Calculated properties

threefold-coordinated As with a dangling bond, bonded to one As, one Ga and one In, near the interface of Al₂O₃ on the As-terminated In₀.₅Ga₀.₅As(001) surface, 1.3 Å into the In0.5Ga0.5As from interface 1, the upper As-terminated (001) face of In0.5Ga0.5As against Al2O3, total charge 0, reaction: As-H → bare As + H on a nearby anion | HSE06 + transition-state theory with a kT/h prefactor (remark: one path at one site in one model; the products have a lower arrangement; not checked against measurements) | decadic logarithm of the ZPVE-corrected rate constant of the reverse reaction in s⁻¹ at 125 °C: 10.9 | decadic logarithm of the ZPVE-corrected rate constant of the reverse reaction in s⁻¹ at 400 °C: 12.0
Si dangling bond back-bonded to three Si atoms near the SiO₂/Si(001) interface, 0.7 Å into the Si from interface 2, total charge 0, reaction: Si-H → bare Si + H in a nearby bond | HSE06 + transition-state theory with a kT/h prefactor (remark: one path at one site in one model; the products have a lower arrangement; this method missed its lab check) | decadic logarithm of the ZPVE-corrected rate constant of the reverse reaction in s⁻¹ at 125 °C: 10.0 | decadic logarithm of the ZPVE-corrected rate constant of the reverse reaction in s⁻¹ at 400 °C: 11.4
an O vacancy near the interface of SiO2 on Si0.5Ge0.5(001) strained to Si, 5.7 Å into the amorphous SiO2 from interface 1, total charge 0, reaction: Si-Si + a free H atom → Si• + H-Si, or a bridge of H | HSE06 + transition-state theory with a kT/h prefactor (remark: one path at one site in one model; not checked against measurements) | decadic logarithm of the ZPVE-corrected rate constant of the reverse reaction in s⁻¹ at 125 °C: -6.7 | decadic logarithm of the ZPVE-corrected rate constant of the reverse reaction in s⁻¹ at 400 °C: 1.5
an O vacancy near the interface of SiO2 on the polar faces of GaN, 6.1 Å into the amorphous SiO2 from interface 1, the Ga face, (0001), of GaN against SiO2, total charge +1, reaction: Si-H-Si → Si-Si + H on a nearby anion | r²SCAN + transition-state theory with a kT/h prefactor (remark: one path at one site in one model; more than one step, with one saddle converged; the products have a lower arrangement; not checked against measurements) | decadic logarithm of the ZPVE-corrected rate constant of the reverse reaction in s⁻¹ at 125 °C: 7.0 | decadic logarithm of the ZPVE-corrected rate constant of the reverse reaction in s⁻¹ at 400 °C: 9.7
V_O near the nitrided SiO₂/polar-face 4H-SiC interface, 0.6 Å into the amorphous SiO2 from interface 2, the C face, (000-1), of 4H-SiC against nitrided SiO2, total charge 0, reaction: Si-C + H2 → Si-H + H-C | RPBE + transition-state theory with a kT/h prefactor (remark: one path at one site in one model; may include a change elsewhere in the stack; not checked against measurements) | decadic logarithm of the ZPVE-corrected rate constant of the reverse reaction in s⁻¹ at 125 °C: -13.6 | decadic logarithm of the ZPVE-corrected rate constant of the reverse reaction in s⁻¹ at 400 °C: -2.5
Ge dangling bond back-bonded to three Ge atoms near the HfO₂/Ge(001) interface, 0.7 Å into the Ge from interface 2, the lower (001) face of Ge against HfO2, total charge +1, reaction: Ge-H → bare Ge + H in a nearby bond | r²SCAN + transition-state theory with a kT/h prefactor (remark: one path at one site in one model; an end point may not be fully relaxed; the path dips below its end; a carrier stays in the bands, so the reacting atoms have another charge; not checked against measurements) | decadic logarithm of the ZPVE-corrected rate constant of the reverse reaction in s⁻¹ at 125 °C: 8.8 | decadic logarithm of the ZPVE-corrected rate constant of the reverse reaction in s⁻¹ at 400 °C: 10.7
near-interfacial V_O in an amorphous HfO₂/Al₂O₃ bilayer, both layers amorphous, 5.0 Å into the amorphous Al2O3 from interface 1, total charge +2, reaction: H in the O vacancy + H on a nearby anion → the vacancy + H2 | HSE06 + transition-state theory with a kT/h prefactor (remark: one path at one site in one model; the vacancy has moved by the end; not checked against measurements) | decadic logarithm of the ZPVE-corrected rate constant of the reverse reaction in s⁻¹ at 125 °C: 9.9 | decadic logarithm of the ZPVE-corrected rate constant of the reverse reaction in s⁻¹ at 400 °C: 11.4
a Si dangling bond (backed by two Si and one Ge) near the interface of SiO2 on Si0.75Ge0.25(110) strained to Si, 0.8 Å into the Si0.75Ge0.25 from interface 2, total charge 0, reaction: Si• + H2O → Si-OH + H | RPBE + transition-state theory with a kT/h prefactor (remark: one path at one site in one model; the bonds that change differ from those named; the released atom ends up bonded, not free; not checked against measurements) | decadic logarithm of the ZPVE-corrected rate constant of the reverse reaction in s⁻¹ at 125 °C: 9.6 | decadic logarithm of the ZPVE-corrected rate constant of the reverse reaction in s⁻¹ at 400 °C: 11.2
regular silicon–oxygen bond near the interface of amorphous SiO₂ on β-Ga₂O₃(-201), 1.7 Å into the amorphous SiO2 from interface 1, total charge 0, reaction: Si-O + H2O → Si-OH + H-O | r²SCAN + transition-state theory with a kT/h prefactor (remark: one path at one site in one model; the bonds that change differ from those named; not checked against measurements) | decadic logarithm of the ZPVE-corrected rate constant of the reverse reaction in s⁻¹ at 125 °C: -2.0 | decadic logarithm of the ZPVE-corrected rate constant of the reverse reaction in s⁻¹ at 400 °C: 4.3
O vacancy near the interface of amorphous SiO2 on rutile SnO2(101), 1.9 Å into the rutile SnO2 from interface 1, total charge 0, reaction: the O vacancy + H2 → 2 H on its cations | HSE06 + transition-state theory with a kT/h prefactor (remark: one path at one site in one model; the H2 is bound to the site; not checked against measurements) | decadic logarithm of the ZPVE-corrected rate constant of the reverse reaction in s⁻¹ at 125 °C: -6.2 | decadic logarithm of the ZPVE-corrected rate constant of the reverse reaction in s⁻¹ at 400 °C: 1.8
O vacancy in the interfacial region between an amorphous Al₂O₃ film and the ZnO(11-20) substrate, 2.3 Å into the ZnO from interface 1, total charge 0, reaction: the O vacancy + H2 → 2 H on its cations | r²SCAN + transition-state theory with a kT/h prefactor (remark: one path at one site in one model; more than one step, with one saddle converged; not checked against measurements) | decadic logarithm of the ZPVE-corrected rate constant of the reverse reaction in s⁻¹ at 125 °C: -3.7 | decadic logarithm of the ZPVE-corrected rate constant of the reverse reaction in s⁻¹ at 400 °C: 3.3
Ge dangling bond back-bonded to three Ge atoms near the Al₂O₃/Ge(001) interface, 0.7 Å into the Ge from interface 1, the upper (001) face of Ge against Al2O3, total charge 0, reaction: Ge-H → bare Ge + H on a nearby anion | HISS + transition-state theory with a kT/h prefactor (remark: one path at one site in one model; not checked against measurements) | decadic logarithm of the ZPVE-corrected rate constant of the reverse reaction in s⁻¹ at 125 °C: -2.5 | decadic logarithm of the ZPVE-corrected rate constant of the reverse reaction in s⁻¹ at 400 °C: 4.0